Calculations on the point defect Pt_Al in alpha-AlF₃ [R3̄c, #167] with r2SCAN meta-GGA (remark: this charge state isn't settled) yield a shortest Pt–F separation, defect charge -2 of 1.95 angstrom, a displacement of Pt from the lattice site in charge state -2 of 1.06 angstrom, a shortest Pt–F separation, defect charge -3 of 1.98 angstrom and a displacement of Pt from the lattice site in charge state -3 of 1.27 angstrom.